Simulation summary

Q: What does LDA give for Tl-site Cd in Br6Tl2Zr [C2/m, no. 12] (1 in 8) (remark: doubtful: it includes the strain energy of another functional's geometry)?
A: The substitution energy is 1.59 eV.

Task: estimate the HSE06 result for Sn-site Ta (site 2 of 2) in Ba4O10Sn3 [I4/mmm, no. 139] (1 in 6).
Answer: substitution energy -3.58 eV

Task: estimate the PET-MAD-S 1.6 (machine-learned potential) result for La2Mg5Y [I4/mmm, no. 139].
Answer: shear modulus (Hill average) 16.93 GPa, Young's modulus (Hill average) 42.99 GPa, Poisson's ratio (Hill average) 0.270, longitudinal speed of sound in a polycrystal 3.852 km/s, transverse speed of sound in a polycrystal 2.164 km/s and elastic Debye temperature 236.0 K

Task: estimate the OFR2 result for a neutral O-site vacancy in AsMnO6Sr [P312, no. 149] (27-atom cell).
Answer: density of states within about 0.4 eV of the Fermi level 0.074 states/eV per atom, spin polarisation near the Fermi level 98.70 %, net spin moment of the cell 8 μB and largest spin moment on one atom 2.663 μB

Q: What does PET-OMat-S (machine-learned potential) give for Cu2NiSr [R3m, no. 160]?
A: The shear modulus (Hill average) is 26.36 GPa, the Young's modulus (Hill average) is 68.93 GPa, the elastic constant C11 is 140.6 GPa, the elastic constant C12 is 57.37 GPa, the elastic constant C13 is 21.20 GPa and the elastic constant C33 is 86.00 GPa.

Task: estimate the PBEsol result for As substituting for Se in Zn4S2SeTe [I-4] (1 in 5) (remark: doubtful).
Answer: substitution energy 2.00 eV

Task: estimate the r2SCAN result for GaHg2NaO4 [I-42m, no. 121].
Answer: formation energy -1.14 eV per atom

Q: What does r2SCAN give for the (001) surface of MnGeO3 [C2/c] (10.3 Å film) (remark: not the ground state)?
A: The electron affinity is 4.20 eV.

Q: What does HSE06 give for B2Co2O5 [P-1, no. 2]?
A: The calculated widest gap near the Fermi level is 4.455 eV, the calculated gap between filled and empty levels is 4.455 eV and the largest spin moment on one atom is 2.707 μB.

Q: What does r²SCAN+D3(BJ) give for a (110) slab of CCdN2 [I-42d, no. 122] (6.9 Å film)?
A: The electron affinity is 3.28 eV.

Q: What does PBEsol give for a (11-20) slab of CuNi2Ru [R3m, no. 160] (7.7 Å film)?
A: The surface energy is 2.56 J/m².

Task: estimate the GAM result for Cu6PdPt5 [P2/m, no. 10].
Answer: density of states within about 0.4 eV of the Fermi level 0.909 states/eV per atom

Task: estimate the PBEsol result for AgZn4 [C2/m, no. 12] (remark: without LO-TO splitting).
Answer: highest zone-center phonon frequency 182 cm⁻¹

Q: What does LDA give for S substituting for O (4-fold site) in PbO2 [Pnma] (6.25% S) (remark: doubtful: the average over energy may be far from the value at the Fermi level itself, and can even change the other way)?
A: The density of states within about 0.4 eV of the Fermi level is 0.289 states/eV per atom.

Task: estimate the BEEF-vdW result for a neutral N-site vacancy in CoK3N6O12 [Fm-3, no. 202] (44-atom cell, from the pure elements) (remark: doubtful: it includes the strain energy of another functional's geometry).
Answer: formation energy 0.97 eV

Q: What does HSE06 give for Nb-site Ta in NbSb4V [Cm, no. 8] (1 in 6)?
A: The density of states within about 0.4 eV of the Fermi level is 0.174 states/eV per atom.